formula	symmetry	functional	remark	net magnetization [Bohr magnetons per atom]
tetragonal Sc3Ru4Sn	P4/mmm	r²SCAN	-	0.00
monoclinic DySb2AsSe6	P21/m	r2SCAN+rVV10	4f moments left out	0.00
Ca2YFe3O9	P21/c	r2SCAN+U	-	0.00
rhombohedral Sr2Cu3Zn8Al6	R-3m	GGA-PBEsol	-	0.00